DFT results

[MACE-MPA-0 (machine-learned potential)] LiLa2NbO6 [P2_1/c, No. 14]: lowest zone-center optical phonon frequency (negative if imaginary) = 60.26 1/cm
[DFT (r2SCAN)] LiScAlBiO6 [R3], +3% uniaxial strain along [1-100], other dimensions held: lowest zone-center optical phonon frequency (negative if imaginary) = 166.2 1/cm, average high-frequency dielectric constant = 4.651, zero-frequency electronic refractive index (directional average) = 2.157
[rVV10] Au3SF2 [Immm, No. 71], uniaxial strain ∥ [100]: +2.4%: lowest zone-center optical phonon frequency (negative if imaginary) = -115.1 1/cm
[r2SCAN+D3(BJ)] Al2PAsO8 [Cmmm, No. 65]: lowest zone-center optical phonon frequency (negative if imaginary) = 189.3 1/cm, average high-frequency dielectric constant = 3.496, zero-frequency electronic refractive index (directional average) = 1.870